DFT results

- HoOH (space group F-43m): DFT (PBEsol) net magnetic moment 1.33 μB/atom
- Ti2HfCN2 (space group P-3m1), P_N (site 3 of 3), 1/16 substitution: DFT (r2SCAN) lattice constant a 3.124 Å, lattice constant c 15.21 Å, mean distance from the doped site to its 6 nearest neighbours 2.403 Å, change in volume per atom 2.346 %
- Mg3AuZn8 (space group R3m), Ga_Zn (site 2 of 4), with 12.5% gallium: HISS density of states within about 0.4 eV of the Fermi level 0.193 states/eV per atom
- (001) ZrFe4Si2 surface (space group P42/mnm), film thickness 3.7 Å: hybrid DFT (HSE06) (remark: doubtful: it includes the strain energy of another functional's geometry) surface energy 1.79 J/m2
- Nb5W3 (space group P4/mmm), neutral W vacancy (site 1 of 2), 32-atom cell: DFT (r2SCAN) mean outward shift of the defect site's first shell of neighbours -0.028 Å, largest shift of a host atom 0.033 Å
- AlGa5Si6P6 (space group Cm): hybrid DFT (HSE06) mean distance from Al to its 4 nearest neighbours 2.364 Å, mean distance from Ga to its 4 nearest neighbours 2.381 Å
- SnSe, Ga substituting for Sn in a sheet, 1 in 18: hybrid DFT (HSE06) (remark: doubtful) net spin moment of the cell 1 μB
- Hf6Zn5CoN2 (space group Cm), close dopant pair: DFT (r2SCAN) shortest distance between the two Co atoms 2.588 Å
- Al2PAs (space group R3m), neutral As vacancy (site 4 of 4), 48-atom cell: TPSS net spin moment of the cell 0.996 μB, largest spin moment on one atom 0.074 μB
- Zr3Ti3Ge2Si (space group P31m), neutral Ti vacancy, 27-atom cell, from the pure elements: r2SCAN+D3(BJ)-ATM formation energy 3.30 eV
- (001) spinel MnO2 surface, film thickness 8.0 Å: vdW-DF2 (remark: not the ground state) largest spin moment on one atom 2.690 μB
- Cu2HgIn2S5 (space group Cm): MACE-MPA-0 (machine-learned potential) (remark: without LO-TO splitting) highest zone-center phonon frequency 315 cm-1
- (100) alpha-Mg2C3 surface, film thickness 15.8 Å: r2SCAN+D4 electron affinity 3.24 eV
- CrNbCN (space group P4/mmm), neutral O_i, 32-atom supercell: DFT (PBEsol) density of states within about 0.4 eV of the Fermi level 0.439 states/eV per atom, net spin moment of the cell 0.005 μB, largest spin moment on one atom 2.122 μB
- Sr2Sn, thin film exposing the (001) face, thickness ~10 Å, Ba replacing the outermost Sr atoms: DFT (PBEsol) mean distance to the nearest neighbour 3.316 Å, height between the outermost atoms 8.821 Å, distance from a replaced site to the nearest atom of the rest of the film 3.360 Å
- SrZrO3 (space group Pnma), P_O (site 2 of 2), with 8.33% phosphorus: BEEF-vdW net spin moment of the cell 1 μB, largest spin moment on one atom 0.342 μB
- Ba2MgAu3Zn4 (space group P-4m2), neutral Ba_i, 30-atom supercell: DFT (r2SCAN) density of states within about 0.4 eV of the Fermi level 0.494 states/eV per atom
- Zr4C2TeSe (space group P-6m2): MACE-MPA-0 (machine-learned potential) (remark: without LO-TO splitting) highest zone-center phonon frequency 440 cm-1
- (010) Mn2TiS4 surface (space group C2/m), film thickness 8.2 Å: SevenNet-l3i5 (machine-learned potential) surface energy 0.39 J/m2
- ZnWO4 (space group P2/c): HISS calculated widest gap near the Fermi level 5.258 eV, calculated gap between filled and empty levels 5.258 eV
- HgZnS2 (space group Pm), neutral S vacancy (site 6 of 6), 24-atom cell: DFT (r2SCAN) calculated widest gap near the Fermi level 1.139 eV, calculated gap between filled and empty levels 1.139 eV
- (110) MoFe4 surface (space group I4/m), film thickness 4.5 Å: PBEsol+DMFT largest lasting moment of a d shell in the paramagnet 2.312 μB, largest instantaneous moment of a d shell 2.629 μB
- (010) InBNP surface (space group Cm), film thickness 4.5 Å: DFT (r2SCAN) (remark: doubtful: the cells may differ in a second way, such as a distortion that only some of them made, so their differences needn't come from the stated change) surface energy 0.30 J/m2
- ilmenite-type ZnSiO3 (space group R-3), Pt substituting for Zn, 25% Pt: RS-DDH calculated widest gap near the Fermi level 4.213 eV, calculated gap between filled and empty levels 4.213 eV, net spin moment of the cell 2 μB, largest spin moment on one atom 1.332 μB
- (11-20) NaCrSe2 surface (space group R3m), film thickness 5.6 Å: DFT (r2SCAN) work function 4.44 eV
- (010) CaNiAl surface (space group Pbcm), film thickness 11.2 Å: vdW-DF2 calculated band gap 0.00 eV
- (110) CaBi2O4 surface (space group C2/m), film thickness 13.3 Å: vdW-DF-C09 surface energy 0.93 J/m2
- CrGe2F6 (space group P-1), 2D slab, 2 ML: hybrid DFT (HSE06) calculated band gap 3.56 eV
- (110) TiV2Mo surface (space group F-43m), film thickness 4.3 Å: PBEsol+DMFT largest lasting moment of a d shell in the paramagnet 0.749 μB, largest instantaneous moment of a d shell 2.100 μB, mass enhancement of the quasiparticles 1.391
- wolframite-type MgWO4 (space group P2/c), Ir_W, 1/8 substitution: DFT (r2SCAN) (remark: doubtful: two programs disagree under PBEsol) largest spin moment on one atom 1.191 μB
- ZrPt2S3Se3 (space group P3m1), As_Se (site 2 of 3), 1/12 substitution: BEEF-vdW substitution energy 0.71 eV
- Ni7PtCu (space group Fmm2): SevenNet-l3i5 (machine-learned potential) bulk modulus 204 GPa